Simulation summary

Q: What does rev-vdW-DF2//r²SCAN+rVV10 give for SiH2(NEt2)2 adsorbed on α-cristobalite SiO2(101) with 2.4 OSiMe3 and 2.4 OH per nm² (molecularly adsorbed at 0.61 per nm²) (remark: not checked against measurements; one of several forms of this termination)?
A: The adsorption energy (negative if bound) is -0.57 eV.